Formula; Space group; Theory; Result
TmBO3; P-62c; PBE0; "density ρ 6.11 g/cm^3; decomposition energy ΔEd (compound minus competing phases) 83 meV per atom"
PbMg(TeO3)2; P2_12_12_1; r²SCAN; "density ρ 5.90 g/cm^3; decomposition energy ΔEd (compound minus competing phases) 43 meV per atom; cohesive energy 4.13 eV atom⁻¹"